Within r²SCAN+rVV10, a single Rh adatom on free-standing pristine monolayer 1H-MoS$_{2}$ under 6% biaxial tensile strain (at the transition state for passing through) is found to have an out-of-plane distance from the centre plane of the sheet of 0.77 Å, a q$_{Bader}$(Rh) of 0.14 e, a Hirshfeld moment on Rh of 0.06 μB, a total magnetisation of 1 μB, a nearest-neighbor Rh–S distance of 2.29 Å and a nearest-neighbor Rh–Mo distance of 2.50 Å.
one Ga atom on free-standing graphene with a six-atom hole (one ring) whose 6 rim atoms are replaced by O (where it lands) was studied in r²SCAN+rVV10 (remark: this method missed its lab check), where its out-of-plane distance from the centre plane of the sheet equals 0.00 Å.